Within optB88-vdW//rev-vdW-DF2, the reaction Al(iPr-amd)I* → Al(iPr-amd)* + I* on Al/Cu-terminated θ-CuAl2(101) (iPr-amd: N,N'-diisopropylacetamidinate) (remark: the same calculation in rev-vdW-DF2 missed its lab check; the top lies below the separated reactants or products) is found to have an activation barrier from the adsorbed reactant of 0.09 eV. Within HSE06 ΔSCF on r2SCAN+rVV10 geometries, a surface N atom (bonded to 3 H and Hf; donating an H bond to O; 0.9 Å above the adsorbate-free surface's top heavy atom) beside reacted HCOOH (split into CHO2 (on Hf) and H (on N)) on monoclinic HfO$_2$(001) after amination, with bridge-bonded NH$_2$ at 3.8 nm⁻² and bridge-bonded OH at 3.8 nm⁻² (at a coverage of 0.95/nm²) (remark: its lab check passed, but had no case like this; the surface is metastable, as it has a lower form; other products may be lower) is found to have a core-level N 1s binding energy (from the vacuum level of the adsorbate-free surface, calibrated to one measured line) of 405.26 eV. The complex formed by C incorporated on the P sublattice and the P vacancy in zinc-blende InP (lowest-energy configuration for each charge state) was studied in DFT-HSE06, where its change in formation energy at a hydrostatic volume change of -1.5% (charge 0) equals -208 meV, its change in formation energy at a hydrostatic volume change of +1.5% (charge 0) equals 184 meV, its change in formation energy at -2% biaxial strain in the (001) plane in the most favourable orientation (charge 0) equals -374 meV, its change in formation energy at +2% biaxial strain in the (001) plane in the most favourable orientation (charge 0) equals 134 meV, its change in formation energy at -1% strain under uniaxial stress along [110] in the most favourable orientation (charge 0) equals -130 meV and its change in formation energy at +1% strain under uniaxial stress along [110] in the most favourable orientation (charge 0) equals 21 meV. Within DFT-r2SCAN, Ni at the Σ3 (112)[1-10] symmetric tilt grain boundary in fcc Rh (substituting for Rh, 5.65 solute atoms per nm²) is found to have a shortest Ni-Rh distance of 2.48 Å, a shortest Ni-Ni distance of 2.69 Å, a Bader charge of the Ni solute of 0.20 e and an expansion normal to the boundary, relative to the clean one of -0.16 Å.